Computed values

[PBE0-D3(BJ)//ωB97X-D3(BJ)] the gas-phase ion-pair formation e⁻ + Mo(PhEt)(CO)3 → Mo(PhEt)(CO)2⁻ + CO⁺ + e⁻, PhEt: ethylbenzene (remark: not checked against measurements): minimum energy thermochemically required for the reaction at 0 K = 15.15 eV